hybrid DFT (HSE06) predicts that interstitial Mn in diamond cubic Si in Fd-3m (in its lowest form at each charge) has a CTL (+1/0) referenced to the valence band edge, cell volume changed hydrostatically by -1.5% of 0.932 eV, a CTL (+1/0) referenced to the valence band edge, cell volume changed hydrostatically by +1.5% of 1.000 eV, a (+1/0) transition level above the valence band maximum under -2% biaxial (001) in-plane strain, for the lowest-energy orientation of 0.786 eV, a CTL (+1/0) from the valence band edge at -1% strain, [110] uniaxial loading, most favourable orientation of 0.876 eV and a CTL (+1/0) from the valence band edge at +1% strain, [110] uniaxial loading, most favourable orientation of 0.928 eV.

r²SCAN ΔSCF on r²SCAN+rVV10 geometries gives an O atom (bonded to H and O, and to Al of the surface) of intact adsorbed H2O2 on bare, unpassivated (110) NiAl (at a coverage of 1.08/nm²) (remark: not checked against measurements; at best metastable, as a reacted form is lower) an O 1s core-level shift relative to O bonded to H and O in gas-phase H2O2 (adsorbate-free surface's work function added) of -2.70 eV, an initial-state part of the O 1s shift (relative to O bonded to H and O in gaseous H2O2, after adding the adsorbate-free surface's work function) of 2.00 eV and a final-state (screening) part of the O 1s shift (relative to O bonded to H and O in gaseous H2O2, after adding the adsorbate-free surface's work function) of -4.70 eV.

rev-vdW-DF2 predicts that atomic C adlayer on Al/Ru-terminated RuAl(110) (supercell area of 1.01 nm²) has a WF at 5.9 per nm² of 5.54 eV, a q_Bader per adsorbate (average, 5.9 nm⁻²) of -0.94 e, a WF at 7.9 per nm² of 5.74 eV, a q_Bader per adsorbate (average, 7.9 nm⁻²) of -0.99 e, a WF at 8.9 per nm² of 5.64 eV and a q_Bader per adsorbate (average, 8.9 nm⁻²) of -1.02 e.

transition-state theory on ωB97M-V//r²SCAN+rVV10 predicts that the reaction O-H* + Si(nPr)Cl3 → O-Si(nPr)Cl2* + HCl (first ligand exchange) on amorphous SiO2 with 4.1 OH/nm² (1.45 nm² supercell) (remark: r2SCAN+rVV10 missed its lab check on barriers; a higher saddle may lie on the way; one patch of a glass that a learned potential made) has a log10(rate/s⁻¹) per free site from the gas at 1 Torr, 100 °C of -8.5, a log10(rate/s⁻¹) per free site from the gas at 1 Torr, 200 °C of -7.0, a log10(rate/s⁻¹) per free site from the gas at 1 Torr, 300 °C of -6.0, a log10(rate/s⁻¹) per free site from the gas at 1 Torr, 400 °C of -5.3, a log10 k (s⁻¹) for barrier crossing from the adsorbed state, 100 °C of -6.6 and a log10 k (s⁻¹) for barrier crossing from the adsorbed state, 200 °C of -2.8.

r²SCAN+rVV10 predicts that the etch step (*N)2TiF2 + H2O(g) → (*N)TiF2(OH) + *NH (H2O breaking the Ti-N back bond; once the site has reacted with 1 HF; Ti in place of the reacting Si atom; the site also has a dative bond to *NH2) on (0001)-oriented β-Si3N4 covered by NH2 and NH species at respective areal densities of 6.0 and 6.0 per nm² (cell area 1.50 nm²) (remark: charges from the smooth valence density) has an overall Bader (AIM) charge on the atoms of gas-phase origin at the TS geometry of -0.09 e and a Σq_Bader (gas-derived atoms, products adsorbed) of -0.15 e.

HSE06 on r²SCAN geometries gives a Ga atom (bonded to 4 O; 2.82 Å from the defect) at an O vacancy (charge +2; the missing O was bonded to 1 In and 2 Zn; nearest metals In at 2.2 Å, Zn at 2.4 Å, Zn at 2.5 Å, Ga at 2.7 Å and Ga at 2.8 Å) in non-crystalline InGaZnO4 (remark: such values missed their lab check; a learned potential made the glass) a C_Q(⁷¹Ga) of 17.5 MHz.

r²SCAN+rVV10 gives a Cl atom (bonded to Zr) of intact adsorbed ZrCl4 on amorphous HfO2 with 6.7 OH per nm² (coverage 0.84 per nm²) (remark: one small patch, and a learned potential made the glass; a bond of the surface opens) a chlorine–zirconium bond length of 2.37 Å and a vertical distance above the highest heavy atom of the adsorbate-free surface of 1.7 Å.

ωB97M-V without VV10//ωB97X-D3(BJ) gives gaseous RuOCl3 (name: trichlorooxoruthenium) (remark: not checked against measurements) an isotropic static electronic polarizability of 13.1 Å^3.

DFT (PBEsol) predicts that randomly placed Al atoms on Rh sites in Rh in Fm-3m (2.9 per 100 lattice sites) has a d_min(Al–Al) of 2.80 Å, a minimum Al–Rh nearest-neighbor distance of 2.61 Å and a d_min(Rh–Rh) of 2.63 Å.

transition-state theory on rev-vdW-DF2//r²SCAN+rVV10 predicts that MoO2Cl2 adsorbed on a full inhibitor layer of acetic acid (bound by AcOH + OH* → C2H3O2* + H2O; 4.1 per nm²), less one molecule per cell, on amorphous TiO2 with 4.1 OH/nm² (1.46 nm² slab cell, gas phase at 10 Pa) (remark: not checked against measurements; one patch of a glass that a learned potential made; with estimated vibrations) has a log10 θ_mol,eq (fractional, non-reactive) at 400 °C of -8.1.

r²SCAN+rVV10 gives a free-standing (100) film of 7 cation layers cut from body-centred tetragonal (P42/mnm) AlN (indexed on a 5.3 × 5.3 × 3.1 Å cell, bare) (remark: not checked against measurements) an average bond length of 3-fold coordinated surface N of 1.79 Å, a ⟨q_Bader⟩ of surface N_3c of -2.35 e, an average bond length of 4-fold coordinated surface N of 1.88 Å and a ⟨q_Bader⟩ of surface N_4c of -2.42 e.

transition-state theory on rev-vdW-DF2 with r²SCAN+rVV10's prefactor gives a single F atom adsorbed on monolayer WSe2 (remark: the same calculation in r2SCAN+rVV10 missed its lab check on barriers) a k_hop per path along the easiest direction (T = 25 °C) of 2.1e+11 s⁻¹.

PBE0-D3(BJ)//ωB97X-D3(BJ) gives the gas-phase ligand exchange Mo(N(CH3)2)4 + SiH2Cl2 → Mo(N(CH3)2)3Cl + SiH2ClN(CH3)2 (remark: not checked against measurements) a Δ_rH(298 K) of -43.3 kJ mol⁻¹.

ωB97M-V//r²SCAN+rVV10 predicts that the reaction La* + 3 Cl* + 2 PMe3(g) → La vacancy + LaCl3(PMe3)2(g) at a top La atom (originally bonded to 8 Cl) on LaCl3(10-10) (1.96 nm² cell) (remark: not checked against measurements) has an overall reaction energy per removed atom of 3.21 eV.

hybrid DFT (HSE06) gives O vacancy near the amorphous Al2O3/amorphous In3GaZn2O8 interface (3-coordinated site (all Al) in amorphous Al2O3, 0.4 Å away from interface 1) (remark: one site in one model) a total spin magnetisation in charge state 0 of 0.00 Bohr magnetons and a R_min(Al-Al) across the vacancy (charge 0) of 2.70 Å.

HSE06 on r²SCAN geometries gives an H atom (neighbours In at 1.70 Å (which has 4 O), In at 2.11 Å (5 O); nearest O at 2.26 and 2.40 Å) at an O vacancy holding one H (charge -1; as H on metal; the missing O was bonded to 3 In and 1 Ga; nearest metals Ga at 1.6 Å, In at 2.2 Å, In at 2.4 Å, In at 2.5 Å and Ga at 3.4 Å) in amorphous In-Ga-Zn oxide (In:Ga:Zn = 2:1:2) (remark: such values missed their lab check, which had only other elements; a learned potential made the glass; it may ionize in a larger cell; metals trap two of the electrons, and in HSE06 such forms are almost never as stable as charge +1; includes a lasting rearrangement of the glass) a ²H quadrupole coupling constant C_Q of 0.072 MHz and an EFG tensor asymmetry of 0.15.

transition-state theory on rev-vdW-DF2//r²SCAN+rVV10 (no better than guessing on published processes) predicts that the initial uptake of HfCl4 after the inhibitor acetylacetone (enol) (100 Pa; a full layer wherever it stays) on bare Cu(111) versus methylated amorphous SiO2 (a model of SiOCH), with 2.8 Si-CH3 and 1.4 OH per nm² (precursor at 10 Pa) (remark: this method missed its lab check on sticking probabilities; first steps on ideal surfaces, not a film's selectivity; one patch of a glass that a learned potential made; the limits are for a further step that takes 1 s or no time; the slab may have a lower form; this approach missed its lab check on selectivity; uptake on Cu(111) may be too high) has a lower estimate of log10 of the relative uptake rate, Cu(111) vs. SiOCH, at T = 150 °C of -7.3, a lower estimate of log10 of the relative uptake rate, Cu(111) vs. SiOCH, at T = 250 °C of -8.1, a lower estimate of log10 of the relative uptake rate, Cu(111) vs. SiOCH, at T = 350 °C of -8.7, an upper limit of log10 of the uptake rate on Cu(111) over that on SiOCH at 150 °C of 1.5, an upper limit of log10 of the uptake rate on Cu(111) over that on SiOCH at 250 °C of 2.0 and an upper limit of log10 of the uptake rate on Cu(111) over that on SiOCH at 350 °C of 2.3.

r²SCAN+rVV10 predicts that Be-doped wurtzite ZnO with Be on 8.33% of cation sites ((0001) film, in-plane biaxial strain -1%, a single quasi-random Zn44Be4O48 configuration) has a Q_Bader(Zn), mean of 1.29 e, a Q_Bader(Be), mean of 1.76 e and a Q_Bader(O), mean of -1.33 e.

r²SCAN+rVV10 predicts that NH3 adsorbed on hydroxylated monoclinic ZrO2(-111), with 4.5 bridging OH per nm² (coverage 0.75 per nm², intact) (remark: a bond of the surface opens) has a d_min(N_ads-Zr_surf) of 2.40 Å, a minimum H-bond length, adsorbate N-H···O (H···acceptor distance) of 1.98 Å and a largest change in N-H bond length on adsorption of 0.013 Å.

r²SCAN + Landauer transport predicts that N at the Σ5 (210)[001] symmetric tilt grain boundary in fcc Ir (interstitial solute, areal density 6.05 nm⁻²) (remark: this method missed its lab check on pure metals' clean boundaries; may not be converged) has a RA_doped − RA_clean of 0.258 fΩ m², a specific resistance (resistance × area) of 0.716 fΩ m², an electron reflection coefficient R (mean) of 59.5 % and a Landauer conductance per unit area of 0.8309 ×10¹⁵ S/m².

ωB97M(2)//PBE0-D3(BJ) predicts that the gas-phase reaction Hf(NMe2)3(OEt) → Hf(NMe2)3(OH) + C2H4 (remark: not checked against measurements) has a ΔH_rxn at 298 K of 65.4 kJ mol⁻¹.

DFT (r2SCAN) gives migration of the arsenic interstitial in HfSiO4 in I41/amd (path: the lowest for long-range travel along one line, charge -1) (remark: a rival form or path lies close; not checked against measurements) a migration energy E_m at ΔV/V_0 = -1.5% (hydrostatic) of 0.741 eV, a migration energy E_m at ΔV/V_0 = +1.5% (hydrostatic) of 0.745 eV, a diffusion barrier at +2% equibiaxial strain in the (001) plane of 0.515 eV, a migration energy at -1% strain under uniaxial stress along [100], most favorable orientation of 0.865 eV and a migration energy at +1% strain under uniaxial stress along [100], most favorable orientation of 0.750 eV.

r²SCAN-D4//ωB97X-D3(BJ) gives the gas-phase dissociative ionization e⁻ + MoO2(NEtMe) → MoO(NEtMe)⁺ + O + 2 e⁻ (remark: not checked against measurements) a 0 K thermochemical limit for the reaction of 13.99 eV.

scalar-relativistic Hartree-Fock gives the Mn + Ta system (two neutral atoms in free space) (lowest potential curve found, separated-atom asymptote set to zero) (remark: not checked against measurements; lacks spin-orbit coupling, which matters here) a potential energy of interaction with the atoms 1 Å apart of 127.9 eV, a potential energy of interaction with the atoms 1.1 Å apart of 78.01 eV, a potential energy of interaction with the atoms 1.2 Å apart of 48.81 eV, a potential energy of interaction with the atoms 1.3 Å apart of 31.49 eV, a potential energy of interaction with the atoms 1.4 Å apart of 20.94 eV and a potential energy of interaction with the atoms 1.5 Å apart of 14.42 eV.